{"compound": "trigonal Rh₂Li₃Ge", "space_group": "P-3m1", "system": "spin-orbit: if heavy", "method": "phonons alone in r²SCAN, at 300 K", "ρph(300 K) from r2SCAN with any SOC correction [μΩ cm]": 22.88, "electron MFP at 300 K (r²SCAN, incl. SOC correction if any) [nm]": 9.3}
{"compound": "cubic Be₃ZnSe₄", "space_group": "P-43m", "system": "temperature: 300", "method": "Boltzmann equation in r²SCAN+rVV10", "average κL at 300 K (BTE, r2SCAN) [W/(m·K)]": 29.43, "lattice thermal conductivity along the least conductive direction at 300 K (dispersion-corrected r2SCAN) [W/(m·K)]": 29.4, "κL,max/κL,min at 300 K (r2SCAN, BTE)": 1.00, "r2SCAN BTE mode-averaged phonon linewidth normalized by frequency at 300 K [%]": 0.46, "off-diagonal share of the lattice thermal conductivity at 300 K from r2SCAN Boltzmann transport [%]": 0.66}
{"compound": "triclinic Pd₃MgO₇", "space_group": "P-1", "method": "r2SCAN", "E_f [eV atom⁻¹]": -0.9}
{"compound": "tetragonal LaCa₂GeN(100) slab", "space_group": "P4/mbm", "method": "r2SCAN", "surface energy σ [J m-2]": 0.8}
{"compound": "trigonal InSiSe₃", "space_group": "P-31m", "system": "wavelength: 470, thickness: 400, diameter: 20, bias: 0.8, gap: HSE06, bands: semilocal, shift: -0.28", "method": "HSE06, with r²SCAN's spin-orbit correction and a shift set by hand", "remark": "with an input set by hand", "calculated photodiode band gap [eV]": 1.34}
{"compound": "stannite-type HgCu₂SiTe₄", "system": "temperature: 300", "method": "r²SCAN+rVV10", "max. principal κL (300 K, BTE, r2SCAN) [W/(m·K)]": 2.83, "lattice contribution to the thermal conductivity at 300 K (directional average, single isotope per element, r2SCAN + BTE) [W/(m·K)]": 2.63, "four-phonon scattering rate of heat-carrying phonons normalized to their total rate at 300 K (Boltzmann equation, r2SCAN functional) [%]": 21.9, "phonon mean free path at 50% cumulative lattice thermal conductivity at 300 K (BTE, r2SCAN) [nm]": 88.4, "aa component of the lattice thermal conductivity tensor at 300 K (BTE with r2SCAN force constants) [W/(m·K)]": 2.83, "lattice contribution to the thermal conductivity along b at 300 K (Boltzmann transport, r2SCAN meta-GGA) [W/(m·K)]": 2.83}
{"compound": "tetragonal LuS₂(100) slab", "space_group": "P4/nmm", "system": "another cut", "method": "r²SCAN+rVV10", "remark": "perhaps lowered by a distortion", "surface energy σ [J m-2]": 1.1}
{"compound": "orthorhombic V₂Ni₂MgO₈(110) slab", "space_group": "Cmce", "method": "r2SCAN", "surface energy σ [J m-2]": 1.1}
{"compound": "tetragonal Ir₂BaP₂", "space_group": "I4/mmm", "method": "r2SCAN", "modulus of rigidity (G) [GPa]": 56, "Young's modulus of elasticity [GPa]": 144}
{"compound": "orthorhombic Al₃Si₂", "space_group": "Pmma", "method": "r2SCAN", "E_f [eV atom⁻¹]": 0.1}
{"compound": "tetragonal Ti₂O₃F₂", "space_group": "I4₁/amd", "method": "r2SCAN", "calculated VBM–CBM gap [eV]": 2.8}
{"compound": "orthorhombic LuFrO₂", "space_group": "Pbca", "method": "HSE06", "calculated VBM–CBM gap [eV]": 4.3}